Computed values

According to PET-MAD-S 1.6 (machine-learned potential), SrNiBr6 (R-3m) has a cell volume per atom of 29.7 Å³/atom.